formula & system & method & remark & energy of formation [eV/atom] \\
\hline
Mo$_3$Te$_2$Se$_4$ & 2D slab & PW91 & doubtful: it includes the strain energy of another functional's geometry & -0.53 \\